Zr6ON2 (Pnnm), (102) surface | r²SCAN | surface energy γ 2.02 J/m^2
orthorhombic Bi2MgO6 (Pnma, No. 62) | r²SCAN | shear modulus of elasticity 39 GPa | Young's modulus (Y) 92 GPa
triclinic N16O9WZr15 (P1, No. 1), (111) slab | r²SCAN (remark: may be polar) | surface energy γ 1.40 J/m^2
monoclinic Cd5Cu2InS8 (Pm, No. 6), (110) slab | RPBE | E_ads of COOH (RPBE) -0.51 eV | E_ads of HCOO (RPBE) 0.31 eV | COOH adsorption energy minus HCOO adsorption energy using the RPBE functional -0.82 eV